Calculated properties

| Formula | Case | Functional | Remark | Energy of substitutional Th relative to the lowest-energy Th configuration there [eV] | Substitutional thorium–iridium vacancy pair energy relative to the most stable thorium state there [eV] |
|---|---|---|---|---|---|
| Th atom migration along the coincidence-matched Ir(111)/TiN(111) heterointerface with Ti-terminated TiN | periodic interface cell with 16:13 surface cells, 13.9° between the lattices, TiN strain 0.8% × 0.8% | r2SCAN | this method missed its lab check; an idealized interface | 0.00 | 0.14 |